Ti4AlSe4S4 (F-43m, cubic) by r²SCAN => elastic tensor component C11 91.6 GPa, elastic tensor component C12 43.7 GPa, elastic tensor component C44 38.1 GPa